According to r2SCANh, perovskite barium zirconium trisulfide (Pnma) has a net spin moment of 0.00 Bohr magnetons per atom. At the r2SCAN+rVV10 level, antifluorite sodium monoxide shows a net spin moment of 0.00 Bohr magnetons per atom. According to HSE06+D3, Ge2Se3 (R-3m) has a net spin moment of 0.00 Bohr magnetons per atom. According to r2SCAN+rVV10, rhombohedral Ba3NiO4 (R-3c) (remark: the magnetic order is undecided) has a net spin moment of 0.25 Bohr magnetons per atom. According to r2SCAN+rVV10, triclinic Hg3Cd8ReTe12 (P1) has a net spin moment of 0.21 Bohr magnetons per atom. According to r2SCAN+U, triclinic LiV4O10 (P-1) (remark: the magnetic order is undecided) has a net spin moment of 0.07 Bohr magnetons per atom. According to DFT (LDA), monoclinic Ti5N2 (C2/c) has a net spin moment of 0.00 Bohr magnetons per atom. At the DFT (r2SCAN) level, tetragonal ScMnRh2 (P4/mmm) shows a net spin moment of 1.12 Bohr magnetons per atom. At the r2SCAN+U level, orthorhombic Ni5MnO4(BO3)2 (Pmc2_1) (remark: the magnetic order is undecided) shows a net spin moment of 0.28 Bohr magnetons per atom. According to DFT (r2SCAN), monoclinic TmAgW2O8 (P2/c) (remark: 4f moments left out) has a net spin moment of 0.00 Bohr magnetons per atom. At the r2SCAN+rVV10 level, orthorhombic SrPtIn4 (Cmcm) shows a net spin moment of 0.00 Bohr magnetons per atom. According to r2SCAN+rVV10, cubic ScOs2 (Fd-3m) has a net spin moment of 0.00 Bohr magnetons per atom. At the DFT (r2SCAN) level, rhombohedral YOF (R-3m) shows a net spin moment of 0.00 Bohr magnetons per atom. At the DFT (r2SCAN) level, tetragonal AgBi2As (P4mm) shows a net spin moment of 0.00 Bohr magnetons per atom. According to r2SCAN+rVV10, CdO (Fm-3m) has a net spin moment of 0.00 Bohr magnetons per atom. At the DFT (r2SCAN) level, monoclinic Bi2(SeO4)(TeO3)2 (C2/c) shows a net spin moment of 0.00 Bohr magnetons per atom. According to DFT (r2SCAN), orthorhombic Zr4SiAs (Pmc2_1) has a net spin moment of 0.00 Bohr magnetons per atom. At the DFT (r2SCAN) level, orthorhombic RaGd2O4 (Pnma) shows a net spin moment of 0.00 Bohr magnetons per atom. According to DFT (r2SCAN), Sr2SnS4 (Ama2) has a net spin moment of 0.00 Bohr magnetons per atom. At the r2SCAN+rVV10 level, orthorhombic CaCd2Se2S (Cmc2_1) shows a net spin moment of 0.00 Bohr magnetons per atom. According to r2SCAN+rVV10, CePt2In2 (P21/m) (remark: the magnetic order is undecided) has a net spin moment of 0.00 Bohr magnetons per atom. According to DFT (r2SCAN), triclinic Lu12Ta3MoO28 (P1) (remark: the magnetic order is undecided) has a net spin moment of 0.02 Bohr magnetons per atom. At the r2SCANh level, tetragonal Ba24RhSn7O40 (I-4) (remark: the magnetic order is undecided) shows a net spin moment of 0.01 Bohr magnetons per atom. At the DFT (r2SCAN) level, rhombohedral Mg5Ta3N8 (R-3m) shows a net spin moment of 0.00 Bohr magnetons per atom.